Computed values

Calculations on electrons in In1 O8 Rb1 W2 (P-3m1, No. 164) with r2SCAN + SOC (remark: The electrons are so heavy that they may hop rather than move in bands, which the calculation assumes) yield a Seebeck coefficient at 600 K and a carrier concentration of 1e+18 cm⁻³ of -790 uV/K, a Seebeck coefficient at 600 K and a carrier concentration of 1e+19 cm⁻³ of -591 uV/K, a Seebeck coefficient at 600 K and a carrier concentration of 1e+20 cm⁻³ of -392 uV/K and a Seebeck coefficient at 600 K and a carrier concentration of 1e+21 cm⁻³ of -187 uV/K.